Calculations on a freestanding sheet of Mo3 S1 Se2 Te3 with PBEsol (remark: doubtful: the cell and its end members may not have kept one structure) yield a mixing enthalpy ΔH_mix with respect to MoSeTe and MoSTe in the same 2D structure of -3.132 meV atom⁻¹.